Computed values

DFT-PBEsol predicts that MgTi2C (R3m) has a C13 of 33.17 GPa, a C33 of 181.4 GPa, a C44 of 10.25 GPa, a direction-averaged ω_p of 3.413 eV, an intraband plasma energy for polarisation parallel to the basal plane of 3.815 eV and a c-axis Drude plasma frequency of 2.416 eV.

DFT-PBEsol predicts that CsRbCa₂P₂ (P4mm, tetragonal) has a C13 of 16.49 GPa, a C33 of 39.08 GPa, a C44 of 6.42 GPa, an isotropic Poisson ratio (VRH) of 0.291, a longitudinal wave velocity of the polycrystalline aggregate of 3.642 km/s and a v_t (polycrystal) of 1.978 km/s.

DFT-PBEsol gives SrNiCu₂ (R3̄m, rhombohedral) a C13 of 20.62 GPa, a C33 of 107.9 GPa, a C44 of 13.86 GPa, a direction-averaged ω_p of 4.723 eV, an intraband plasma energy for polarisation parallel to the basal plane of 5.278 eV and a c-axis Drude plasma frequency of 3.348 eV.

DFT-PBEsol predicts that ZrRuAu₂ (P4/mmm, tetragonal) has a C13 of 163.1 GPa, a C33 of 272.0 GPa, a C44 of 110.7 GPa, a direction-averaged ω_p of 2.502 eV, an intraband plasma energy for polarisation parallel to the basal plane of 2.421 eV and a c-axis Drude plasma frequency of 2.656 eV.

N12 predicts that ordered Mg₀.₅Hg₀.₅S (R3m, rhombohedral) has a C13 of 38.22 GPa, a C33 of 89.97 GPa, a C44 of 15.78 GPa, an isotropic Poisson ratio (VRH) of 0.354, a longitudinal wave velocity of the polycrystalline aggregate of 4.021 km/s and a v_t (polycrystal) of 1.910 km/s.

DFT-PBEsol gives Ti₃Mn₂Fe (P4/mmm, tetragonal) a C13 of 108.1 GPa, a C33 of 350.5 GPa, a C44 of 58.74 GPa, a largest local magnetic moment (spin contribution) of 0.720 μB, an isotropic Poisson ratio (VRH) of 0.318 and a longitudinal wave velocity of the polycrystalline aggregate of 6.582 km/s.

DFT (LDA) gives TiSiC2 (P-4m2) a C13 of 146.4 GPa, a C33 of 312.2 GPa, a C44 of 48.08 GPa, an isotropic Poisson ratio (VRH) of 0.366, a longitudinal wave velocity of the polycrystalline aggregate of 8.722 km/s and a v_t (polycrystal) of 4.007 km/s.

hybrid DFT (HSE06) predicts that WCuAl2 (I4/mmm) has a C13 of 128.3 GPa, a C33 of 207.8 GPa, a C44 of 70.20 GPa, an isotropic Poisson ratio (VRH) of 0.326, a longitudinal wave velocity of the polycrystalline aggregate of 5.359 km/s and a v_t (polycrystal) of 2.724 km/s.

DFT-PBEsol gives Be₃CdZn₃Se₇ (R3m, rhombohedral) a C13 of 40.12 GPa, a C33 of 140.2 GPa, a C44 of 27.09 GPa, an isotropic Poisson ratio (VRH) of 0.297, a longitudinal wave velocity of the polycrystalline aggregate of 4.620 km/s and a v_t (polycrystal) of 2.483 km/s.

DFT-PBEsol predicts that Na₂Li₂CaP₂ (R3̄m, rhombohedral) has a C13 of 21.33 GPa, a C33 of 51.22 GPa, a C44 of 28.44 GPa, an isotropic Poisson ratio (VRH) of 0.200, a longitudinal wave velocity of the polycrystalline aggregate of 6.207 km/s and a v_t (polycrystal) of 3.800 km/s.

DFT-PBEsol predicts that Rb₂MoCl₄Br₂ (I4/mmm, tetragonal) has a C13 of 10.71 GPa, a C33 of 17.88 GPa, a C44 of 9.00 GPa, a largest local magnetic moment (spin contribution) of 1.426 μB, an isotropic Poisson ratio (VRH) of 0.295 and a longitudinal wave velocity of the polycrystalline aggregate of 2.454 km/s.

DFT-PBEsol gives ZrTiCSe (R3m, rhombohedral) a C13 of 104.4 GPa, a C33 of 328.6 GPa, a C44 of 144.3 GPa, an isotropic Poisson ratio (VRH) of 0.206, a longitudinal wave velocity of the polycrystalline aggregate of 7.146 km/s and a v_t (polycrystal) of 4.349 km/s.